Simulation summary

A two-dimensional structure of F2 O6 P2 Ti1 in P-3 (2-layer stack) was studied in rVV10, where its CBM depth below vacuum equals 5.45 eV.

Cs1 F3 Na2(010) surface in Immm (4.6-Å-thick slab) was studied in SevenNet-l3i5 (machine-learned potential), where its surface energy γ equals 0.26 J/m2.

Within DD-r2SCANH, In substituting for Pb in BaPb2C2O6F2 in R-3m (1 in 8) is found to have a calculated HOMO-LUMO gap of 3.110 eV and a net magnetic moment of the simulation cell (spin only) of 1 μB.

The (100) surface of YCuS2 in Pnma (19.9 Å film) was studied in DFT-PBEsol, where its CBM depth below vacuum equals 3.93 eV.

A neutral Sr antisite on the Te site in O4 Sr1 Te1 in C2/c (24-atom cell, μi = μi(pure element)) was studied in AM05 (remark: doubtful: it includes the strain energy of another functional's geometry), where its E_f equals 2.94 eV.

The (110) surface of ScInZnSe3 in Cmcm (3.7 Å film) was studied in HISS, where its calculated Eg (direct) equals 2.548 eV.

Within HISS, the (010) surface of Cs2WO2F4 in C2/m (9.2 Å film) is found to have a calculated Eg (direct) of 4.927 eV.

Within r2SCAN+D3(BJ), Zn incorporated on the Ga sublattice in a sheet of Ga1 Rh1 Se3 (1/4 substitution) is found to have a substitutional energy of 0.85 eV.